| Crystal | Space group | Theory | Result |
|---|---|---|---|
| Zr2MoRu | P4/mmm | r²SCAN | PDOS(E$_F$) of zirconium 4d orbitals per eV per atom of Zr 0.48; PDOS(E$_F$) of molybdenum 4d orbitals per eV per atom of Mo 1.21; PDOS(E$_F$) of ruthenium 4d orbitals per eV per atom of Ru 0.46 |
| monoclinic BaPuP$_2$O$_8$ | #12 | r2SCAN+U | ⟨V$_{Bader}$⟩(Ba) 25.3 Å³; ⟨V$_{Bader}$⟩(Pu) 16.4 Å³; ⟨V$_{Bader}$⟩(P) 2.9 Å³; ⟨V$_{Bader}$⟩(O) 16.7 Å³ |